{"compound": "gas-phase reaction RhF6 → RhF5 + F", "method": "CCSD(T)//PBE0-D3(BJ)", "remark": "not checked against measurements; the program warned about an electronic state", "molar reaction enthalpy at 298 K [kJ mol⁻¹]": 170.2}
{"compound": "gas-phase reaction Hf(MeCp)2(CH3)2 + Si(OH)2(OSiH3)2 → Hf(OSi(OH)(OSiH3)2)(MeCp)2(CH3) + CH4", "system": "second reactant: a molecular model of a geminal silanol; surface modeled: silica", "method": "r²SCAN-D4//ωB97X-D3(BJ)", "remark": "not checked against measurements", "ΔH of reaction at 298 K [kJ mol⁻¹]": -214.4}
{"compound": "vapor-phase ligand metathesis of ZrH2F2 with SiH4 giving ZrH3F and SiH3F", "method": "ωB97M-V//ωB97X-D3(BJ)", "remark": "not checked against measurements", "ΔH of reaction at 298 K [kJ mol⁻¹]": 116.8, "reaction free energy ΔG at 100 °C and 1 bar [kJ mol⁻¹]": 114.0, "reaction free energy ΔG at 200 °C and 1 bar [kJ mol⁻¹]": 113.2, "reaction free energy ΔG at 300 °C and 1 bar [kJ mol⁻¹]": 112.5, "reaction free energy ΔG at 400 °C and 1 bar [kJ mol⁻¹]": 111.7}
{"compound": "vapor-phase ligand metathesis of WO2Cl2 with SiF4 giving WO2ClF and SiClF3", "method": "PW6B95-D3(BJ)//ωB97X-D3(BJ)", "remark": "not checked against measurements", "ΔH of reaction at 298 K [kJ mol⁻¹]": 55.1}